First-principles data

* O8 Ru3 W1 (#148): DFT (PBEsol) a 6.833 angstrom, unit-cell edge length c 8.529 angstrom, ρ 8.884 g/cm3, avg. NN distance r$_{NN}$ 1.969 angstrom, shortest center-to-vertex distance in the W coordination polyhedron 1.963 angstrom, d$_{max}$ from W to its first coordination shell 1.963 angstrom
* Bi3 Ga1 In3 Sb1 (#25), -1% uniaxial strain along [100]: DFT (PBEsol) a 4.768 angstrom, b lattice parameter 4.841 angstrom, unit-cell edge length c 9.635 angstrom, ρ 8.683 g/cm3, avg. NN distance r$_{NN}$ 3.048 angstrom, shortest center-to-vertex distance in the Bi coordination polyhedron 3.047 angstrom
* Ge1 Si3 Ti2 Zr2 (#6): DFT (PBE) a 5.220 angstrom, b lattice parameter 3.708 angstrom, unit-cell edge length c 7.395 angstrom, ρ 5.392 g/cm3, avg. NN distance r$_{NN}$ 2.560 angstrom, β (conventional cell) 110.6 °
* Mo1 N4 W2 Zr1 (#10): DFT (PBEsol) a 4.980 angstrom, b lattice parameter 2.883 angstrom, unit-cell edge length c 5.772 angstrom, ρ 12.24 g/cm3, avg. NN distance r$_{NN}$ 2.174 angstrom, β (conventional cell) 90.02 °
* Co2Pd2Mn (R3m), +1.2% biaxial strain in the (0001) plane: DFT (PBEsol) a 2.700 angstrom, unit-cell edge length c 30.90 angstrom, ρ 9.847 g/cm3, avg. NN distance r$_{NN}$ 2.504 angstrom, shortest center-to-vertex distance in the Co coordination polyhedron 2.402 angstrom, d$_{max}$ from Co to its first coordination shell 2.700 angstrom
* Mo2STe3 (P3m1), -1% biaxial strain in the (0001) plane: rev-vdW-DF2 a 3.403 angstrom, unit-cell edge length c 13.68 angstrom, ρ 7.344 g/cm3, avg. NN distance r$_{NN}$ 2.626 angstrom, shortest center-to-vertex distance in the Mo coordination polyhedron 2.448 angstrom, d$_{max}$ from Mo to its first coordination shell 2.728 angstrom
* Cr3 Nb10 Si1 (#194): DFT (PBE) a 8.196 angstrom, unit-cell edge length c 8.275 angstrom
* N2 Nb1 Ti1 (#123): DFT (PBEsol) a 3.038 angstrom, unit-cell edge length c 4.304 angstrom, ρ 7.054 g/cm3, avg. NN distance r$_{NN}$ 2.148 angstrom, shortest center-to-vertex distance in the N coordination polyhedron 2.148 angstrom, d$_{max}$ from N to its first coordination shell 2.152 angstrom
* ordered WS$_{1.25}$Te$_{0.75}$ (#156): PBE+D3(BJ) a 3.273 angstrom, unit-cell edge length c 25.50 angstrom, ρ 8.971 g/cm3, avg. NN distance r$_{NN}$ 2.520 angstrom, shortest center-to-vertex distance in the S coordination polyhedron 2.416 angstrom, d$_{max}$ from S to its first coordination shell 2.435 angstrom
* C5 Ti8 (#166), -2.4% biaxial strain in the (0001) plane: DFT (PBE) a 5.987 angstrom, unit-cell edge length c 15.07 angstrom, ρ 4.718 g/cm3, avg. NN distance r$_{NN}$ 2.096 angstrom, shortest center-to-vertex distance in the C coordination polyhedron 2.088 angstrom, d$_{max}$ from C to its first coordination shell 2.142 angstrom [expt.: unstrained C5 Ti8 (trigonal ordered, R-3m): a = 6.115, c = 14.9 Å]
* Si4 Ti1 W2 Zr1 (#6), -1.5% biaxial strain in the (001) plane: DFT (PBE) a 4.851 angstrom, b lattice parameter 3.922 angstrom, unit-cell edge length c 6.310 angstrom, ρ 8.564 g/cm3, avg. NN distance r$_{NN}$ 2.498 angstrom, shortest center-to-vertex distance in the W coordination polyhedron 2.536 angstrom
* As1 Ga6 P5 (#8): DFT (PBE) a 13.16 angstrom, b lattice parameter 3.918 angstrom, unit-cell edge length c 11.12 angstrom, ρ 4.169 g/cm3, avg. NN distance r$_{NN}$ 2.334 angstrom, β (conventional cell) 115.7 °
* Ag2 Ba1 O2 (#164): DFT (PBE) a 4.000 angstrom, unit-cell edge length c 6.521 angstrom, ρ 7.077 g/cm3, avg. NN distance r$_{NN}$ 2.562 angstrom
* Co7 Rh1 (#12): DFT (PBEsol) a 8.636 angstrom, b lattice parameter 4.984 angstrom, unit-cell edge length c 4.303 angstrom, ρ 9.813 g/cm3, avg. NN distance r$_{NN}$ 2.446 angstrom, β (conventional cell) 109.6 °
* ordered W$_{0.25}$Mo$_{0.75}$N (#187), -3% uniaxial strain along [0001]: DFT (PBEsol) a 2.860 angstrom, unit-cell edge length c 11.01 angstrom, ρ 11.23 g/cm3, avg. NN distance r$_{NN}$ 2.131 angstrom, shortest center-to-vertex distance in the Mo coordination polyhedron 2.125 angstrom, d$_{max}$ from Mo to its first coordination shell 2.198 angstrom
* Al12 Cu1 Ni1 Pt2 (#156), at 20 GPa: r2SCAN meta-GGA a 4.138 angstrom, unit-cell edge length c 14.51 angstrom, ρ 6.452 g/cm3, avg. NN distance r$_{NN}$ 2.386 angstrom, mean bond length between the Ni site and its 8 nearest neighbours 2.453 angstrom
* Al2 Ga2 P1 Sb3 (#156): DFT (PBEsol) a 4.206 angstrom, unit-cell edge length c 13.88 angstrom, ρ 4.607 g/cm3, avg. NN distance r$_{NN}$ 2.540 angstrom, shortest center-to-vertex distance in the Al coordination polyhedron 2.506 angstrom, d$_{max}$ from Al to its first coordination shell 2.682 angstrom
* Ba3 Bi3 Ca2 (#115): DFT (PBE) a 4.941 angstrom, unit-cell edge length c 13.73 angstrom, ρ 5.543 g/cm3, avg. NN distance r$_{NN}$ 3.528 angstrom
* BaSrZr2O6 (Fm-3m), at 16 GPa: DFT (PBEsol) a 8.094 angstrom, ρ 6.305 g/cm3, avg. NN distance r$_{NN}$ 2.191 angstrom, shortest center-to-vertex distance in the Sr coordination polyhedron 2.862 angstrom, d$_{max}$ from Sr to its first coordination shell 2.862 angstrom, volumetric change -7.831 %
* As1 Bi1 O6 Ru2 (#146), at 12 GPa: DFT (PBEsol) a 5.552 angstrom, unit-cell edge length c 11.98 angstrom, ρ 9.068 g/cm3, avg. NN distance r$_{NN}$ 2.031 angstrom, shortest center-to-vertex distance in the Bi coordination polyhedron 2.283 angstrom, d$_{max}$ from Bi to its first coordination shell 2.434 angstrom
* wurtzite MgTe (P63mc), +1% biaxial strain in the (11-20) plane: DFT (PBEsol) a 4.584 angstrom, unit-cell edge length c 7.488 angstrom, ρ 3.740 g/cm3, avg. NN distance r$_{NN}$ 2.793 angstrom, shortest center-to-vertex distance in the Mg coordination polyhedron 2.793 angstrom, d$_{max}$ from Mg to its first coordination shell 2.806 angstrom [expt.: unstrained MgTe (wurtzite, P63mc): a = 4.52, c = 7.33 Å, density = 3.85 g/cm³]
* In1 P4 Y3 (#221): r2SCAN meta-GGA a 5.665 angstrom, ρ 4.615 g/cm3, avg. NN distance r$_{NN}$ 2.833 angstrom
* Mo1 P1 (#194), +1% biaxial strain in the (0001) plane: DFT (PBEsol) a 3.226 angstrom, unit-cell edge length c 6.356 angstrom, ρ 7.357 g/cm3, avg. NN distance r$_{NN}$ 2.448 angstrom, shortest center-to-vertex distance in the Mo coordination polyhedron 2.448 angstrom, d$_{max}$ from Mo to its first coordination shell 2.448 angstrom [expt.: unstrained Mo1 P1 (P-6m2): density = 7.34 g/cm³]
* ordered MnSe$_{0.5}$Te$_{0.5}$ (#187), -0.8% biaxial strain in the (0001) plane: DFT (PBE) a 3.889 angstrom, unit-cell edge length c 6.378 angstrom, ρ 6.290 g/cm3, avg. NN distance r$_{NN}$ 2.722 angstrom, shortest center-to-vertex distance in the Mn coordination polyhedron 2.689 angstrom, d$_{max}$ from Mn to its first coordination shell 2.958 angstrom